InGaZnO4 [P2/m], S on O's site, Ga and Zn ordered in rows, charge +3, spin 1/2, on the O site with 3 In and 1 Zn at a mean 2.12 Å, about C1 symmetry, nucleus: S with 1 O at 1.63 Å, 1 Zn at 2.37 Å and 1 In at 2.49 Å, part of the defect and with the most spin
functional: r2SCAN on HSE06 geometries
remark: this charge is never the stable one; the isotropic part lacks core polarization
isotropic ³³S hyperfine constant: 94.6 MHz
anisotropic ³³S hyperfine parameter b (A∥ = a + 2b): 51.8 MHz

reaction Rh(cod)* + O* → Rh(cyclo[CCH2CH2CHCHCH2CH2CH])* + OH* on Rh(211), cod: 1,5-cyclooctadiene
functional: r2SCAN+rVV10//rev-vdW-DF2
remark: this method puts whole depositions too far uphill; the slab's lower magnetic state isn't used
reaction energy at infinite separation of the adsorbed species: -0.42 eV

tetragonal (P42/nmc) ZrO2 with Y on 6.25% of the cation sites, Ce on 3.12% of the cation sites and compensating vacancies on 1.56% of the O sites, stress-free, one quasi-random Zr29Y2CeO63 cell
functional: DFT-LDA
remark: the same calculation in r2SCAN+rVV10 missed its lab check
energy relative to the polar orthorhombic Pca2_1 phase: -25.1 meV per formula unit

hydroxylated α-cristobalite SiO₂(101) (4.9 OH/nm², single silanols), etch step (*O)3Si(OCH3) + HF(g) + H2O(g) → (*O)3SiF + CH3OH(g) + H2O(g) (HF replacing OCH3, with H2O as the proton's relay), 1.63 nm² slab model
functional: rev-vdW-DF2//r2SCAN+rVV10
remark: r2SCAN+rVV10 missed its lab check on barriers
activation energy from the adsorbed state: 1.17 eV
transition-state energy relative to the separated reactants: -0.15 eV
energy barrier for the back reaction from the adsorbed product complex: 0.96 eV
maximum energy increase from any state to any later state along the reaction path, counting desorption: 1.20 eV

Si(100)(2×1)-Cl, one Cl atop each dimer atom, etch step (*Si)SiCl3 + Cl(g) → *Si• + SiCl4(g) (Cl• breaking the last Si-Si back bond; once the site has reacted with 2 Cl2), A = 1.18 nm² per surface cell
functional: RPBE//r2SCAN+rVV10
remark: r2SCAN+rVV10 missed its lab check on barriers; includes the strain of a crowded layer; semilocal DFT tends to lower or remove radicals' barriers; without the halogen atom's spin-orbit coupling
transition-state energy relative to the separated reactants: 0.33 eV

supported Cu_6 cluster on SiC(0001) (4H polytype, one terminal H on every top Si site), unreacted with the surface
functional: HSE06+D3(BJ)//r2SCAN+rVV10
remark: the same calculation in r2SCAN+rVV10 missed its lab check; rests on an intact structure that is metastable against reacting with the surface
energy of the heaped or upright form less the flat-lying form: -0.30 eV

the gas-phase protolysis Ir(MeCp)(chd) + HCOOH → Ir(HCOO)(chd) + MeCpH, MeCpH: 1-methylcyclopentadiene, chd: 1,3-cyclohexadiene
functional: transition-state theory with Eckart tunneling on ωB97M-V//ωB97X-D3(BJ)
remark: this method missed its lab check on rates
high-pressure-limit log₁₀(reaction efficiency per collision) at 100 °C: -25.2
high-pressure-limit log₁₀(reaction efficiency per collision) at 200 °C: -21.2
high-pressure-limit log₁₀(reaction efficiency per collision) at 300 °C: -18.5
high-pressure-limit log₁₀(reaction efficiency per collision) at 400 °C: -16.6

amorphous Al₂O₃ film surface with an areal OH density of 7.2/nm², reaction C4H11O3Si* + H* → Si(nBu)(OH)3 at a full inhibitor layer of butyltrihydroxysilane (bound by Si(nBu)(OH)3 + OH* → SiC4H11O3* + H2O; 3.6 per nm²), slab cell with a surface area of 1.11 nm²
functional: ωB97M-V//r2SCAN+rVV10
remark: r2SCAN+rVV10 missed its lab check on layers' densities and losses; one patch of a glass that a learned potential made; the slab has a lower form
reaction barrier: 0.98 eV
reaction energy with products adsorbed: 0.75 eV
ΔE_r (gaseous product desorbed): 2.71 eV
ΔE_des (gaseous product): 1.96 eV